Computed values

Crystal  Space group  System  Theory  Remark  Result
(110)-oriented La4YSe5 surface  I4/mmm  11.9 Å film  DFT-LDA  doubtful: it includes the strain energy of another functional's geometry  surface energy 0.69 J/m²
RhPd4  R-3m  neutral N interstitial, 35-atom cell, Pd-rich  BEEF-vdW  doubtful: it includes the strain energy of another functional's geometry  defect formation energy 1.77 eV
ordered NbW0.5Mo0.5  F-43m  -  r²SCAN  -  calculated band gap 0.00 eV
HfIrGe  Pnma  neutral Ir vacancy, 24-atom cell  r²SCAN  -  mean outward shift of the defect site's first shell of neighbours -0.216 Å; largest shift of a host atom 0.233 Å
Cu2InAlSe4  I-42m  -  GGA-PBEsol  without LO-TO splitting  top optical phonon 366 cm⁻¹
(110)-oriented Nb2MoNi surface  P4/mmm  4.5 Å film  HSE  doubtful: it includes the strain energy of another functional's geometry  surface energy 2.30 J/m²
(110)-oriented Mg2TiAu3 surface  P4/mmm  8.9 Å film  GGA-PBEsol  -  work function 4.11 eV
CoNiAs  F-43m  -  HSE03  -  calculated band gap 0.00 eV
Re2SSe2Te  P-1  -  rVV10  without LO-TO splitting  top optical phonon 411 cm⁻¹
Zr2AuGe2  P4/mbm  Ti on the Zr site, 1 in 12  r²SCAN+SOC  -  density of states within about 0.4 eV of the Fermi level 0.415 states/eV per atom
Ge6S3SeTe2  Pm  neutral S vacancy (site 3 of 3), 24-atom cell, from the pure elements  r²SCAN  doubtful: it includes the strain energy of another functional's geometry  defect formation energy 2.12 eV
RuCoNi2  R-3m  (11-20) surface, 7.6 Å film  mTASK  -  density of states within about 0.2 eV of the Fermi level 0.901 states/eV per atom; spin polarisation near the Fermi level -40.99 %; largest spin moment on one atom 2.153 μB
FeZrF6  Fm-3m  -  r²SCAN  doubtful: the run may have ended in a false, metastable or unconverged electronic or spin state  density of states within about 0.4 eV of the Fermi level 0.504 states/eV per atom; spin polarisation near the Fermi level -100 %
(100)-oriented InAu2Sb surface  Pmmn  4.4 Å film  r²SCAN+rVV10  -  calculated band gap 0.00 eV
Rb2CdSbH  P2_1/m  -  HISS+SOC  -  calculated smallest direct gap 2.312 eV
Cd2Be4Se5S  P1  -  PET-OMAD-S (machine-learned potential)  -  volume 19.5 Å³ per atom
(10-10)-oriented MgYZn surface  P-62m  12.9 Å film  r²SCAN  -  mean distance to the nearest neighbour 2.874 Å; distance between the film's outermost nuclei 11.51 Å; shortest distance between two atoms 2.764 Å
(100)-oriented Hf2TiCrN4 surface  I-4m2  10.9 Å film  GGA-PBEsol  -  density of states within about 0.2 eV of the Fermi level 0.389 states/eV per atom; spin polarisation near the Fermi level 7.73 %; largest spin moment on one atom 2.607 μB
MgPd3Cu2  -  slab cut parallel to the (10-10) plane, about 7 Å thick ({211} on the underlying cubic axes), with Ni for the outermost Cu  r²SCAN  doubtful: the cell isn't fully relaxed  work function 4.54 eV
Ba8Bi5Te  I-4  -  r²SCAN+rVV10  -  density of states within about 0.4 eV of the Fermi level 0.705 states/eV per atom
Zr5Al3N  P63/mcm  S substituting for N, 1 in 4  HSE12  -  density of states within about 0.4 eV of the Fermi level 0.418 states/eV per atom
V9W  P21/m  (010) surface, 8.4 Å film  r²SCAN  -  surface energy 2.72 J/m²
Heusler ScPd2Sn  Fm-3m  W on the Sc site, 1 in 8  GGA-PBEsol  -  substitution energy 3.85 eV
(10-10)-oriented Sc3NiAl3Si2 surface  P-62m  22.7 Å film  DFT-LDA  -  density of states within about 0.2 eV of the Fermi level 0.432 states/eV per atom
ThNiSi  I41md  (110) surface, 10.0 Å film  r²SCAN+rVV10  -  density of states within about 0.2 eV of the Fermi level 0.873 states/eV per atom
URu2Si2  C2/m  Zr on the U site, 1 in 6  GGA-PBEsol  -  density of states within about 0.4 eV of the Fermi level 1.085 states/eV per atom; spin polarisation near the Fermi level 9.96 %; net spin moment of the cell 1.397 μB; largest spin moment on one atom 1.576 μB
Lu2O3  R-3c  (0001) surface, 9.8 Å film  r²SCAN  -  surface energy 1.77 J/m²
ordered Zn0.625Cd0.375Te  P1  -  bond-order (force field)  -  transverse speed of sound in a polycrystal 1.238 km/s; elastic Debye temperature 125.0 K
(11-20)-oriented SrZrPI surface  R3m  4.0 Å film  HSE  doubtful: it includes the strain energy of another functional's geometry  surface energy 0.63 J/m²
D022 vanadium trialuminide  -  Sr on the vanadium site, 1 in 9  GGA-PBEsol  -  substitution energy 3.37 eV
NaLaTl2I6  R3  Zn on the Na site, 1 in 4  HSE  -  calculated widest gap near the Fermi level 1.631 eV; calculated gap between filled and empty levels 1.179 eV; net spin moment of the cell 1 μB; largest spin moment on one atom 0.318 μB
CuB2C8N8  C2/m  -  r²SCAN+D3(BJ)  -  mean spacing of the layers 5.900 Å